Computed values

With LAK on r2SCAN geometries, we obtain for a Zn atom (bonded to 4 O at 1.87 to 2.12 Å) in non-crystalline InGaZnO4 formed by cooling at 270 kelvin per picosecond (quenched, defect-free, sample ID 6) (remark: such values missed their lab check; a learned potential made the glass; the sign means little, as η is near 1) a zinc-67 quadrupolar coupling C_Q of -31.7 MHz.